1. a-InGaZnO4 at a low density of 4.75 g/cm³, In atom (bonded to 5 O; 2.78 Å from the defect) at interstitial H (charge -1; as a hydroxyl; nearest metals Zn at 2.3 Å, In at 2.6 Å, In at 2.7 Å, In at 2.8 Å and Ga at 2.9 Å): DFT-r2SCAN (remark: not checked against measurements; a learned potential made the glass; metals trap two of the electrons, and in HSE06 such forms are almost never as stable as charge +1; includes a lasting rearrangement of the glass; without the cell's charged background, about 0.2 eV higher per unit of positive charge; with the core hole its sign may differ) In 1s binding energy shift without final-state effects, relative to the In average in the defect-free film 0.02 eV, initial-state In 1s core-level shift (CLS) from the same atom's binding energy in the pristine structure -0.02 eV